Simulation summary

beta-O (R-3m) by rVV10 → calculated E$_{gap}$ 1.14 eV
Mg2CdZnS4 (P3m1), +1.2% biaxial strain in the (0001) plane by TASK → directionally averaged hole effective mass (harmonic mean) 0.800 m0
Mo4IrRhCu2 (P4/mmm), -4.5% biaxial strain in the (001) plane by LDA → electronic density of states near the Fermi level (within about 0.2 eV) 0.928 states/eV per atom
MgMnSi (P4/nmm) by r²SCAN → cell volume per atom 15.8 A^3/atom
O3 Ru1 Sr1 (Imma) by r²SCAN → calculated density 6.447 g cm⁻³, mean distance to the closest neighbouring atom 2.088 angstrom, unit-cell parameter a 5.535 angstrom, cell parameter along the b axis 7.825 angstrom, c-axis lattice parameter 5.630 angstrom, mean distance between the ruthenium site and the 6 closest atoms 1.990 angstrom; vs measured: O3 Ru1 Sr1 (orthorhombic, Pnma): density 6.484 g/cm³
B1 Ir3 La1 (Pm$\bar{3}$m) by r²SCAN → electronic density of states near the Fermi level (within about 0.2 eV) 0.516 states/eV per atom
Cr1 Ru3 (Pm$\bar{3}$m) by PBEsol → C$_{44}$ 239.9 GPa, VRH Poisson's ratio 0.266, longitudinal wave speed c$_L$ in a polycrystal 7.040 km/s, polycrystalline shear wave velocity 3.977 km/s, Debye temperature from elastic constants 561.1 K
As2 S3 (P$\bar{1}$) by rev-vdW-DF2 → directionally averaged hole effective mass (harmonic mean) 1.251 m0
Pt1 Se8 Sn2 V1 (P3m1) by HSE06 → magnetization M 0.09 μB per atom
SnGe5Pb2 (Pmm2), -2.25% uniaxial strain along [001] by r²SCAN → electronic density of states near the Fermi level (within about 0.2 eV) 0.111 states/eV per atom, elastic strain energy 2.534 meV per atom, stress along the uniaxial loading direction (positive for tension) -1.226 GPa
Cr1 N4 Zr3 (R$\bar{3}$m) by SevenNet-0 (machine-learned potential) → C$_{44}$ 92.19 GPa, VRH Poisson's ratio 0.346, longitudinal wave speed c$_L$ in a polycrystal 6.847 km/s, polycrystalline shear wave velocity 3.323 km/s, Debye temperature from elastic constants 495.2 K
Hf1 S4 Se2 Zr2 (P$\bar{3}$m1) by MACE-MPA-0+D3(BJ) (machine-learned potential) → C$_{44}$ 6.96 GPa, VRH Poisson's ratio 0.283
Bi2 Cu1 O6 Pb1 (R3) by MACE-MPA-0 (machine-learned potential) → C$_{11}$ 131.7 GPa, C$_{12}$ 103.6 GPa, C$_{13}$ 50.49 GPa, C$_{33}$ 91.36 GPa, C$_{44}$ 15.92 GPa
Ga2 Ti1 (Cmmm) by WC → electronic density of states near the Fermi level (within about 0.2 eV) 0.408 states/eV per atom
Co1 Cu1 Ni1 Zr1 (Pmmm) by SevenNet-0 (machine-learned potential) → frequency of the lowest Γ-point optical mode (negative values denote imaginary frequencies) 56.15 cm-1
C2 Cr4 Ga1 Ni1 (P$\bar{6}$m2), -0.75% strain applied along the [11$\bar{2}$0] axis by PBEsol → calculated E$_{gap}$ 0.00 eV